## amorphous In-Ga-Zn-O (In:Ga:Zn = 2:1:3), O atom (bonded to 2 In and 2 Zn at 1.98 to 2.35 Å), defect-free, quenched sample 7
r²SCAN results
remark: such values missed their lab check; a learned potential made the glass
¹⁷O quadrupolar coupling constant C_Q: 2.22 MHz
asymmetry η$_{Q}$ of the quadrupole coupling tensor: 0.65

## cleavage of the Si–N bond of the silicon nitride cluster model SiF$_{3}$-NHSiH$_{3}$ by H$_{3}$PO$_{4}$ in aqueous solution, 4 further explicit waters, etchant at 1 mol/L, associative path
PBE0-D3(BJ)/SMD//B3LYP-D4 results
remark: this method missed its lab check
ΔG(separated reactants → adduct Int4) at 25 °C: -25.0 kJ mol⁻¹
relative Gibbs energy of transition state 5 (Si–N scission, 25 °C, separated reactants = 0): 10.2 kJ mol⁻¹
Gibbs energy ΔG of the post-reactive complex relative to the reactants at infinite separation (25 °C): -43.1 kJ mol⁻¹

## Al$_{3}$Ni$_{2}$ (P$\bar{3}$m1, #164), interstitial Br atom (Br$_{i}$), another low site, Br next to 6 Al and 1 Ni, host Ni displaced off the lattice sites, 0.78 Å from the nearest ideal Ni site
r²SCAN results
Br vibrational energy ħω (lowest of three modes, frozen host lattice): 15 meV
second-lowest of the three local vibrational mode energies of Br (host atoms fixed): 19 meV
highest of the three localised-mode energies of bromine (frozen host): 24 meV

## α-GaN, Ca at the Ga position (Ca$_{Ga}$), charge +1, spin 1, about Cs symmetry, nucleus: Ga with 4 N at 1.94 to 1.95 Å, 4.68 Å from the atom with the most spin, mean of 2 alike
HSE06 results
remark: the isotropic part lacks core polarization
⁶⁹Ga principal hyperfine coupling constant (smallest in magnitude): -2.75 MHz
⁶⁹Ga A-tensor eigenvalue of intermediate magnitude: -7.41 MHz
⁶⁹Ga principal hyperfine coupling constant (largest in magnitude): -7.55 MHz

## amorphous oxide of Ga and Zn in the atomic ratio 2:1, O atom (neighbours Ga at 1.82 Å (which has 4 O), Ga at 1.89 Å (5 O), Zn at 2.09 Å (4 O)), defect-free, quenched sample 3, 1 eV broadening, energy scale calibrated to ZnO's measured peak
r²SCAN with half a core hole results
remark: not checked against measurements; a learned potential made the glass
cross section at the 1st of 4 maxima in the O K-edge NEXAFS spectrum: 1.15 Mb
O K-edge XAS peak cross-section (peak 2 of 4): 0.90 Mb
photoabsorption cross-section σ at the 3rd of 4 O K-edge peaks: 0.65 Mb
photoabsorption cross-section σ at O K-edge peak 4 of 4: 0.60 Mb

## formation of Ru(CO)$_{4}$* and CO* from Ru(CO)$_{5}$* on the (0001) facet of Ru already carrying 3.8 CO* per nm², 1.59 nm² cell
harmonic transition-state theory on RPBE//rev-vdW-DF2 results
remark: the saddle is mainly another motion than the bond's breaking; may be too fast, as any rise to the separated fragments isn't counted
base-10 logarithm of the reaction probability per incident gas molecule at 300 °C, if not blocked by the layer: 0.0

## amorphous In-Ga-Zn-O (In:Ga:Zn = 1:4:1), O atom (bonded to 2 Ga and 1 Zn; 3.84 Å from the defect) at an O vacancy holding one H (charge +1; as H on metal; the missing O was bonded to 1 In and 2 Ga; nearest metals Ga at 1.8 Å, Ga at 1.9 Å, In at 2.4 Å, Ga at 3.2 Å and Ga at 3.5 Å)
r²SCAN results
remark: such values missed their lab check; a learned potential made the glass
¹⁷O quadrupolar coupling constant C_Q: 5.15 MHz
asymmetry η$_{Q}$ of the quadrupole coupling tensor: 0.78

## amorphous oxide of In and Zn in the atomic ratio 1:2, O atom (bonded to 2 In and 2 Zn; 3.63 Å from the defect) at an O vacancy (charge +2; the missing O was bonded to 1 In and 3 Zn; nearest metals Zn at 1.9 Å, Zn at 2.3 Å, In at 2.3 Å, Zn at 2.6 Å and Zn at 2.9 Å)
r²SCAN results
remark: such values missed their lab check; a learned potential made the glass; the sign means little, as η is near 1
¹⁷O quadrupolar coupling constant C_Q: 0.56 MHz
asymmetry η$_{Q}$ of the quadrupole coupling tensor: 0.93

## AlV$_{2}$C (P6$_{3}$/mmc, #194), interstitial Mn atom (Mn$_{i}$)
optB86b-vdW on r²SCAN geometries results
atomic magnetic moment of manganese: 0.92 Bohr magnetons

## NiSi$_{2}$ (Fm$\bar{3}$m, #225), Ir diffusion by exchange with a vacancy, starting from Ir on Si's site and a vacancy of Si, whose lowest pair has Ir moved to Ni's site
r²SCAN results
remark: this method missed its lab check; may not be converged with the cell's size; an upper bound
activation energy for diffusion with a frozen-in vacancy concentration: 1.63 eV

## (101)-oriented α-cristobalite SiO$_{2}$ with 4.9 single surface silanol groups per square nanometer, etch step (*CH2)2(*O)SiF + HF(g) + H2O(g) → (*CH2)2SiF2 + *OH + H2O(g) (HF breaking the Si-O back bond, with H2O as the proton's relay; CH2 in place of two of the site's O neighbours), 1.63 nm² cell
HSE06-D3(BJ)//r²SCAN+rVV10 results
remark: r2SCAN+rVV10 missed its lab check on barriers; a higher saddle may lie on the way; a lower path may exist; the saddle covers only a later part of the step; the saddle covers only part of the step
reverse activation energy relative to the adsorbed products: 1.75 eV

## Ti$_{5}$Si$_{3}$ (P6$_{3}$/mcm, #193), Be diffusion by exchange with a vacancy, on Ti's site, paired with a vacancy of Ti
r²SCAN results
magnetic moment of Be in the lowest-energy state: 0 Bohr magnetons
ground-state relaxation volume: -12.8 Å³
d$_{min}$(Be-Ti) in the lowest-energy configuration: 2.51 angstrom
d$_{min}$(Be-Si) in the lowest-energy configuration: 2.56 angstrom